First-principles data

LC-ωPBE predicts that Al3As4In2Sb (Cm) has a volume of 25.0 Å³/atom.